Simulation summary

Task: estimate the HSE06 result for the Al–S complex (AlSi–SSi) in elemental silicon (Si) (charge 0, spin 1/2, about Cs symmetry, nucleus: Si with 3 Si at 2.32 Å, with the most spin) (remark: the isotropic part lacks core polarization).
Answer: ²⁹Si A-tensor principal component of least magnitude -106 MHz, median-magnitude eigenvalue of A(²⁹Si) -106 MHz and largest-magnitude principal value of the ²⁹Si hyperfine tensor -230 MHz